Na2TlAsO4 (space group #121) by MS1 (remark: doubtful) => hole effective mass (harmonic mean over directions) 1.116 m₀
C4H9Cl2F3O3PSeSb (space group #14), same cell size and shape as C4H9Cl2F3O3PSSb by r2SCAN+D3(BJ)-ATM => hole effective mass (harmonic mean over directions) 3.196 m₀
ordered Mo0.5W0.5S1.75Te0.25 (space group #156) by r2SCAN+D3(BJ) => hole effective mass (harmonic mean over directions) 1.152 m₀
Cd3Hg2ZnTe6 (space group #156) by TASK => hole effective mass (harmonic mean over directions) 0.221 m₀